## Magnéli phase O₂₉W₁₀
DFT (r2SCAN) results
elastic shear modulus: 73 GPa
Young's modulus E: 192 GPa

## ScMg3Zn4 (P4/mmm)
DFT (r2SCAN) results
elastic shear modulus: 38 GPa
Young's modulus E: 95 GPa

## AgCd₃Sc₄ (P4/mmm)
DFT (r2SCAN) results
elastic shear modulus: 35 GPa
Young's modulus E: 91 GPa

## orthorhombic O₃TiY
r²SCAN+U results
elastic shear modulus: 76 GPa
Young's modulus E: 202 GPa

## GeNNa (P6₃mc)
DFT (r2SCAN) results
elastic shear modulus: 55 GPa
Young's modulus E: 134 GPa

## LiSc₃Te₄ (I4/mmm)
r²SCAN+rVV10 results
elastic shear modulus: 37 GPa
Young's modulus E: 92 GPa

## Al₈Ho₂Ni (P4/mmm)
DFT (r2SCAN) results
elastic shear modulus: 74 GPa
Young's modulus E: 176 GPa

## L21 MnPd₂Sn
DFT (r2SCAN) results
elastic shear modulus: 36 GPa
Young's modulus E: 99 GPa

## Sr4Co3O10 (P21/c)
DFT (r2SCAN) results
elastic shear modulus: 59 GPa
Young's modulus E: 151 GPa

## C₄RuSc₃ (Immm)
DFT (r2SCAN) results
elastic shear modulus: 120 GPa
Young's modulus E: 299 GPa

## Al₂InNi₅ (Cmmm)
DFT (r2SCAN) results
elastic shear modulus: 71 GPa
Young's modulus E: 187 GPa

## Ni₃S₈Ta₂ (Pbam)
r²SCAN+rVV10 results
elastic shear modulus: 34 GPa
Young's modulus E: 80 GPa

## InScSe₂ (R3̄m)
DFT (r2SCAN) results
elastic shear modulus: 27 GPa
Young's modulus E: 67 GPa

## Mo5B6 (Cmmm)
DFT (r2SCAN) results
elastic shear modulus: 204 GPa
Young's modulus E: 505 GPa

## Bi₂Ca₃Se₆ (R3̄m)
r²SCAN+rVV10 results
elastic shear modulus: 26 GPa
Young's modulus E: 63 GPa

## BeCdGe₂P₄ (I4̄)
r²SCAN+rVV10 results
elastic shear modulus: 51 GPa
Young's modulus E: 128 GPa

## Ba₄N₄V (P1̄)
DFT (r2SCAN) results
elastic shear modulus: 18 GPa
Young's modulus E: 47 GPa

## ThOTe (thorium oxytelluride) (P4/nmm)
DFT (r2SCAN) results
elastic shear modulus: 29 GPa
Young's modulus E: 68 GPa

## BiPd₂Pt (Pmma)
r²SCAN+rVV10 results
elastic shear modulus: 32 GPa
Young's modulus E: 90 GPa

## RhTa₃ (Pm3̄n)
DFT (PBEsol) results
elastic shear modulus: 116 GPa
Young's modulus E: 300 GPa

## Ge₃Hf₃Ti₂ (P6₃/mcm)
DFT (PBEsol) results
elastic shear modulus: 90 GPa
Young's modulus E: 224 GPa

## Ba₂La₂Se₅ (Cmce)
r²SCAN+rVV10 results
elastic shear modulus: 25 GPa
Young's modulus E: 66 GPa

## AsIn₃₂P₃₁ (P4̄3m)
r²SCAN+rVV10 results
elastic shear modulus: 34 GPa
Young's modulus E: 87 GPa

## Li₂MgSi (P4̄3m)
DFT (r2SCAN) results
elastic shear modulus: 43 GPa
Young's modulus E: 98 GPa

## double perovskite lanthanum magnesium titanate
r²SCAN+rVV10 results
elastic shear modulus: 93 GPa
Young's modulus E: 234 GPa

## HfNbNi₆ (Pmm2)
DFT (r2SCAN) results
elastic shear modulus: 79 GPa
Young's modulus E: 211 GPa

## Mn₂O₈Sn₃ (C2/m)
r²SCAN+U results
elastic shear modulus: 44 GPa
Young's modulus E: 119 GPa

## Fe₆InN₂Zn (Fm3̄m)
DFT (PBEsol) results
elastic shear modulus: 90 GPa
Young's modulus E: 235 GPa

## LiO₄Ti₂ (P2/m)
r²SCAN+U results
elastic shear modulus: 55 GPa
Young's modulus E: 137 GPa

## Ga₄Se₃Te (P6₃mc)
r²SCAN+rVV10 results
elastic shear modulus: 19 GPa
Young's modulus E: 47 GPa

## AlC₃La₃ (Pmma)
DFT (r2SCAN) results
elastic shear modulus: 33 GPa
Young's modulus E: 85 GPa

## Ca₅Ir₃O₁₂ (P6̄2m)
DFT (r2SCAN) results
elastic shear modulus: 72 GPa
Young's modulus E: 183 GPa